Calculated properties

r2SCAN+D3(BJ) gives a Te dopant on a Br site (Te_Br) (site 3 of 3) in Br3 Cl1 H2 Sc2 (#156) (1 of 12 replaced) a ΔE_sub of 2.90 eV.